Calculations on the 12 O atoms (those within 4 Å of the defect) at interstitial H (charge -1; as H on metal; nearest metals Ga at 1.6 Å, Zn at 2.3 Å, Zn at 2.5 Å, In at 3.1 Å and Ga at 3.1 Å) in amorphous InGaZnO₄ quenched at 270 K/ps with r2SCAN (remark: not checked against measurements; a learned potential made the glass; usually not the lowest form at this charge; without the cell's charged background, about 0.2 eV higher per unit of positive charge) yield an average initial-state O 1s core-level binding energy shift relative to the same atoms in the defect-free structure of -0.24 eV.